formula & space group & method & remark & result \\
\hline
ZrPt2Ni & P4/mmm, tetragonal & SevenNet-l3i5 (machine-learned potential) & - & Voigt–Reuss–Hill shear modulus 61.79 GPa; VRH-averaged elastic modulus E 167.7 GPa; single-crystal elastic constant C11 259.2 GPa; single-crystal elastic constant C12 157.7 GPa; single-crystal elastic constant C13 162.0 GPa; single-crystal elastic constant C33 281.5 GPa \\
Cr2In & I4/mmm, tetragonal & PET-OMat-S (machine-learned potential) & - & Voigt–Reuss–Hill shear modulus 66.20 GPa; VRH-averaged elastic modulus E 157.7 GPa; single-crystal elastic constant C11 175.3 GPa; single-crystal elastic constant C12 22.24 GPa; single-crystal elastic constant C13 64.10 GPa; single-crystal elastic constant C33 116.2 GPa \\
ordered Ta0.5Nb1.5Ni & Fmm2, orthorhombic & SevenNet-l3i5 (machine-learned potential) & - & Voigt–Reuss–Hill shear modulus 40.33 GPa; VRH-averaged elastic modulus E 113.6 GPa; Poisson's ratio (Hill) 0.408; longitudinal sound speed in the polycrystalline material 5.076 km/s; aggregate shear-wave velocity VS 2.001 km/s; Debye characteristic temperature from elastic data 268.7 K \\
ScZrN2 & R-3m & PET-MAD-S 1.6 (machine-learned potential) & - & Voigt–Reuss–Hill shear modulus 157.4 GPa; VRH-averaged elastic modulus E 378.4 GPa; single-crystal elastic constant C11 416.1 GPa; single-crystal elastic constant C12 102.7 GPa; single-crystal elastic constant C13 116.4 GPa; single-crystal elastic constant C33 403.8 GPa \\
Sc3Pt2Zn & P4/mmm, tetragonal & HISS & - & Voigt–Reuss–Hill shear modulus 62.94 GPa; VRH-averaged elastic modulus E 160.2 GPa; single-crystal elastic constant C11 193.7 GPa; single-crystal elastic constant C12 94.69 GPa; single-crystal elastic constant C13 74.92 GPa; single-crystal elastic constant C33 181.8 GPa \\
BaIrAsO6 & P312 & DFT (LDA) & - & Voigt–Reuss–Hill shear modulus 43.75 GPa; VRH-averaged elastic modulus E 116.6 GPa; single-crystal elastic constant C11 230.7 GPa; single-crystal elastic constant C12 127.9 GPa; single-crystal elastic constant C13 67.34 GPa; single-crystal elastic constant C33 130.2 GPa \\
ScBr2I & Cmcm, orthorhombic & DFT-PBEsol & - & Voigt–Reuss–Hill shear modulus 7.23 GPa; VRH-averaged elastic modulus E 17.74 GPa; Poisson's ratio (Hill) 0.227; longitudinal sound speed in the polycrystalline material 2.178 km/s; aggregate shear-wave velocity VS 1.294 km/s \\
Co3Pt6Cu2Ni & C2/m, monoclinic & MACE-MPA-0 (machine-learned potential) & - & Voigt–Reuss–Hill shear modulus 88.07 GPa; VRH-averaged elastic modulus E 233.1 GPa; maximum zone-centre phonon frequency ω_max of the modelled cell 225.4 1/cm; alloy formation enthalpy from the R-3m parent compounds CoPt2Cu and CoPt2Ni 8.195 meV per atom; Poisson's ratio (Hill) 0.323; longitudinal sound speed in the polycrystalline material 4.688 km/s \\
K4CdP2 & R-3m, rhombohedral & DFT-PBEsol & - & Voigt–Reuss–Hill shear modulus 8.75 GPa; VRH-averaged elastic modulus E 22.53 GPa; single-crystal elastic constant C11 31.47 GPa; single-crystal elastic constant C12 10.57 GPa; single-crystal elastic constant C13 8.36 GPa; single-crystal elastic constant C33 42.68 GPa \\
NiSn2 & Fm-3m & HISS & - & Voigt–Reuss–Hill shear modulus 40.19 GPa; VRH-averaged elastic modulus E 106.5 GPa; single-crystal elastic constant C11 168.2 GPa; single-crystal elastic constant C12 67.92 GPa; single-crystal elastic constant C44 34.65 GPa; Poisson's ratio (Hill) 0.325 \\
Fr3CsBr4F4 & Amm2, orthorhombic & DFT-PBEsol & - & Voigt–Reuss–Hill shear modulus 7.49 GPa; VRH-averaged elastic modulus E 19.90 GPa; Poisson's ratio (Hill) 0.328; longitudinal sound speed in the polycrystalline material 2.349 km/s; aggregate shear-wave velocity VS 1.189 km/s \\
Pb2AlTaO6 & Fm-3m, cubic & MACE-MPA-0 (machine-learned potential) & - & Voigt–Reuss–Hill shear modulus 80.39 GPa; VRH-averaged elastic modulus E 207.7 GPa; single-crystal elastic constant C11 243.5 GPa; single-crystal elastic constant C12 127.7 GPa; single-crystal elastic constant C44 100.2 GPa; maximum zone-centre phonon frequency ω_max of the modelled cell 765.5 1/cm \\
RbKS & P42/mmc, tetragonal & PET-OMAD-S+D3(BJ) (machine-learned potential) & - & Voigt–Reuss–Hill shear modulus 8.44 GPa; VRH-averaged elastic modulus E 22.33 GPa; single-crystal elastic constant C11 32.35 GPa; single-crystal elastic constant C12 16.67 GPa; single-crystal elastic constant C13 14.20 GPa; single-crystal elastic constant C33 34.92 GPa \\
TiNb3Ru & R3m, rhombohedral & PET-OMat-S (machine-learned potential) & - & Voigt–Reuss–Hill shear modulus 49.88 GPa; VRH-averaged elastic modulus E 136.8 GPa; maximum zone-centre phonon frequency ω_max of the modelled cell 247.1 1/cm; alloy formation enthalpy from the R-3m parent compounds Ti4Ru and Nb4Ru 24.75 meV per atom; Poisson's ratio (Hill) 0.372; longitudinal sound speed in the polycrystalline material 5.402 km/s \\
CuAlSnTe4 & I-4, tetragonal & AM05 & - & Voigt–Reuss–Hill shear modulus 18.72 GPa; VRH-averaged elastic modulus E 47.51 GPa; single-crystal elastic constant C11 50.80 GPa; single-crystal elastic constant C12 27.83 GPa; single-crystal elastic constant C13 25.32 GPa; single-crystal elastic constant C33 50.34 GPa \\
ScGaAl2N4 & Pmm2, orthorhombic & PET-OMat-S (machine-learned potential) & - & Voigt–Reuss–Hill shear modulus 79.65 GPa; VRH-averaged elastic modulus E 206.2 GPa; Poisson's ratio (Hill) 0.295; longitudinal sound speed in the polycrystalline material 8.347 km/s; aggregate shear-wave velocity VS 4.503 km/s; Debye characteristic temperature from elastic data 656.0 K \\
Ag2ZnAsS4 & I-42m, tetragonal & PET-OMAD-S (machine-learned potential) & - & Voigt–Reuss–Hill shear modulus 6.81 GPa; VRH-averaged elastic modulus E 19.74 GPa; single-crystal elastic constant C11 75.20 GPa; single-crystal elastic constant C12 58.20 GPa; single-crystal elastic constant C13 60.66 GPa; single-crystal elastic constant C33 87.51 GPa \\
NbV2 & Fd-3m, cubic & SevenNet-0 (machine-learned potential) & - & Voigt–Reuss–Hill shear modulus 43.07 GPa; VRH-averaged elastic modulus E 120.3 GPa; single-crystal elastic constant C11 247.5 GPa; single-crystal elastic constant C12 167.8 GPa; single-crystal elastic constant C44 45.35 GPa; Poisson's ratio (Hill) 0.397 \\
Mg6TaNbN6 & Amm2, orthorhombic & PET-OMat-S (machine-learned potential) & - & Voigt–Reuss–Hill shear modulus 46.69 GPa; VRH-averaged elastic modulus E 121.9 GPa; maximum zone-centre phonon frequency ω_max of the modelled cell 807.9 1/cm; alloy formation enthalpy from the Cmcm parent compounds Mg3TaN3 and Mg3NbN3 0.075 meV per atom; Poisson's ratio (Hill) 0.305; longitudinal sound speed in the polycrystalline material 6.079 km/s \\
BeZn3SeTe3 & R3m & PET-MAD-S 1.6+D3(BJ) (machine-learned potential) & - & Voigt–Reuss–Hill shear modulus 27.23 GPa; VRH-averaged elastic modulus E 69.80 GPa; single-crystal elastic constant C11 89.44 GPa; single-crystal elastic constant C12 36.82 GPa; single-crystal elastic constant C13 29.01 GPa; single-crystal elastic constant C33 111.7 GPa \\
GaAl2P2Sb & I-4m2 & PET-OMat-S (machine-learned potential) & - & Voigt–Reuss–Hill shear modulus 37.07 GPa; VRH-averaged elastic modulus E 93.59 GPa; single-crystal elastic constant C11 122.8 GPa; single-crystal elastic constant C12 24.91 GPa; single-crystal elastic constant C13 48.62 GPa; single-crystal elastic constant C33 101.1 GPa \\
NaSbTe2 & R3m, rhombohedral & PET-OMat-S (machine-learned potential) & - & Voigt–Reuss–Hill shear modulus 11.66 GPa; VRH-averaged elastic modulus E 30.94 GPa; single-crystal elastic constant C11 52.42 GPa; single-crystal elastic constant C12 20.02 GPa; single-crystal elastic constant C13 17.33 GPa; single-crystal elastic constant C33 53.12 GPa \\
In2Sc5TiAg4 & I4/mmm, tetragonal & SevenNet-0 (machine-learned potential) & doubtful: it relaxed to a cell whose proportions differ from the given one's by over 8% & Voigt–Reuss–Hill shear modulus 13.20 GPa; VRH-averaged elastic modulus E 37.52 GPa; maximum zone-centre phonon frequency ω_max of the modelled cell 223.6 1/cm; alloy formation enthalpy from the P4/mmm parent compounds InSc3Ag2 and InTi3Ag2 8.115 meV per atom; Poisson's ratio (Hill) 0.421; longitudinal sound speed in the polycrystalline material 3.940 km/s \\
CsIrO2 & P-3m1, trigonal & DFT-PBEsol & - & Voigt–Reuss–Hill shear modulus 52.52 GPa; VRH-averaged elastic modulus E 138.0 GPa; single-crystal elastic constant C11 290.6 GPa; single-crystal elastic constant C12 82.52 GPa; single-crystal elastic constant C13 35.21 GPa \\
PbB2Se2S2 & C2, monoclinic & PET-OMAD-S (machine-learned potential) & - & Voigt–Reuss–Hill shear modulus 24.64 GPa; VRH-averaged elastic modulus E 62.84 GPa; maximum zone-centre phonon frequency ω_max of the modelled cell 747.6 1/cm; alloy formation enthalpy from the I422 parent compounds PbB2Se4 and PbB2S4 4.711 meV per atom; Poisson's ratio (Hill) 0.275; longitudinal sound speed in the polycrystalline material 3.859 km/s \\
CsNaAg2Te2 & P-3m1, trigonal & SevenNet-0+D3(BJ) (machine-learned potential) & - & Voigt–Reuss–Hill shear modulus 9.69 GPa; VRH-averaged elastic modulus E 25.69 GPa; single-crystal elastic constant C11 51.36 GPa; single-crystal elastic constant C12 26.49 GPa; single-crystal elastic constant C13 16.25 GPa; single-crystal elastic constant C33 24.08 GPa \\
Sr2PtSe & P4/mmm & PET-MAD-S 1.6 (machine-learned potential) & - & Voigt–Reuss–Hill shear modulus 26.65 GPa; VRH-averaged elastic modulus E 66.59 GPa; single-crystal elastic constant C11 82.45 GPa; single-crystal elastic constant C12 39.44 GPa; single-crystal elastic constant C13 14.58 GPa; single-crystal elastic constant C33 96.75 GPa \\
AgCdGaSe3 & Cm & PET-OMat-S (machine-learned potential) & - & Voigt–Reuss–Hill shear modulus 15.87 GPa; VRH-averaged elastic modulus E 42.74 GPa; Poisson's ratio (Hill) 0.347; longitudinal sound speed in the polycrystalline material 3.555 km/s; aggregate shear-wave velocity VS 1.721 km/s; Debye characteristic temperature from elastic data 191.4 K \\
ordered Mg0.25Hg0.75O & I4/mmm, tetragonal & MACE-MPA-0 (machine-learned potential) & - & Voigt–Reuss–Hill shear modulus 23.70 GPa; VRH-averaged elastic modulus E 66.01 GPa; single-crystal elastic constant C11 154.5 GPa; single-crystal elastic constant C12 136.5 GPa; single-crystal elastic constant C13 89.04 GPa; single-crystal elastic constant C33 90.75 GPa \\
Ga5As4Sb & Cm & GFN1-xTB (tight binding) & - & Voigt–Reuss–Hill shear modulus 27.75 GPa; VRH-averaged elastic modulus E 71.43 GPa; Poisson's ratio (Hill) 0.287; Vickers hardness HV from an empirical formula 4.191 GPa; longitudinal sound speed in the polycrystalline material 4.261 km/s; aggregate shear-wave velocity VS 2.329 km/s \\
Sc2SnS4 & C2/m, monoclinic & DFT-PBEsol & - & Voigt–Reuss–Hill shear modulus 28.38 GPa; VRH-averaged elastic modulus E 72.95 GPa; maximum zone-centre phonon frequency ω_max of the modelled cell 322.4 1/cm; Poisson's ratio (Hill) 0.285; longitudinal sound speed in the polycrystalline material 5.188 km/s; aggregate shear-wave velocity VS 2.844 km/s \\
Ga4Sn2TeS & I-4, tetragonal & DFT (LDA) & - & Voigt–Reuss–Hill shear modulus 27.70 GPa; VRH-averaged elastic modulus E 70.48 GPa; maximum zone-centre phonon frequency ω_max of the modelled cell 255.3 1/cm; Poisson's ratio (Hill) 0.272; longitudinal sound speed in the polycrystalline material 4.060 km/s; aggregate shear-wave velocity VS 2.271 km/s \\